Compound; Space group; Method; Remark; Mixing energy relative to Co₂CuAl and Co₂AgAl in the I4/mmm structure [meV atom⁻¹]
Al₂AgCuCo₄; Cmmm, orthorhombic; MACE-MPA-0 (machine-learned potential); doubtful: the cell and its end members may not have kept one structure; 8.991